Simulation summary

Formula & Symmetry & System & Method & Result & measured \\
\hline
AlInPbSe3 & P3m1 & - & optB86b-vdW & theoretical band gap 0.00 eV & - \\
LuBr & R-3m & - & r2SCAN+rVV10, from the optical spectrum & plasma energy of the free electrons 1.95 eV & - \\
Mg2Li2Ge2Te5 & P-3m1 & - & r2SCAN+rVV10 & density 5.09 g/cm³; energy above competing phases 61 meV/atom; cohesive energy 3.16 eV/atom & - \\
W3TiCs2O12 & R-3m & - & HSE06 & energy of formation -2.37 eV per atom & - \\
Nb2Hg2O7 & Ima2 & - & r2SCAN & energy of formation -2.00 eV per atom & - \\
TlAuNa2 & Fm-3m & - & r2SCAN & volume 23.4 Å³ per atom & - \\
Cu4ZrYSi4 & P4/mmm & - & r2SCAN & net moment 0.00 μB per atom & - \\
Cd4AgP3 & I-4m2 & temperature: 300 & PET-OMAD, anharmonic (SCPH) (on a structure that the potential relaxed and DFT didn't) & lowest static frequency in the superlattice at 300 K by SCPH in a learned potential 9 cm⁻¹; static frequency of the softest mode that doubles the cell at 300 K by SCPH in a learned potential 9 cm⁻¹; static frequency of the lowest optical mode at Γ, if it's polar, at 300 K by SCPH in a learned potential 14 cm⁻¹; anharmonicity σ at 300 K by SCPH in a learned potential 0.39; vibrational free energy at 300 K by SCPH in a learned potential -50.1 meV per atom; temperature from which it is stable by SCPH in a learned potential 0.0 K & - \\
Pd2SbTe & P-6m2 & - & r2SCAN+rVV10 & net moment 0.00 μB per atom & - \\
Sn3Sr14As12 & R3 & gap: HSE06 & the Bethe-Salpeter equation (on r2SCAN's bands) & binding energy of the lowest singlet exciton by the Bethe-Salpeter equation 0.146 eV; separation of the lowest singlet from the first that isn't dark 9 meV; height of the lowest singlet exciton above the lowest triplet 30.3 meV & - \\
KNaTi2O5 & Cm & - & r2SCAN & net moment 0.00 μB per atom & - \\
NBT (NaBiTi2O6) & Pc & - & r2SCAN & density 5.99 g/cm³; energy above competing phases 2 meV/atom; cohesive energy 5.63 eV/atom & Na0.5Bi0.5TiO3 (alloy, rhombohedral perovskite, R3c): density = 6.01 g/cm³ (ceramic, X-ray density, powder XRD Rietveld) \\
LuH & P-3m1 & - & r2SCAN & volume 15.4 Å³ per atom & - \\
AlBe3MgLi & R3m & - & r2SCAN & net moment 0.00 μB per atom & - \\
Mg2Tl & P-62m & - & anisotropic Eliashberg theory in PBEsol & superconducting temperature by anisotropic Eliashberg theory 0.7 K & - \\
ScReB2 & Pnma & - & r2SCAN & mean linear thermal expansion at 300 K in the full quasi-harmonic approximation by r2SCAN 5.7 10⁻⁶/K; share of the positive part of the expansion at 300 K that modes with a negative Grüneisen parameter cancel, by r2SCAN 0.0 % & - \\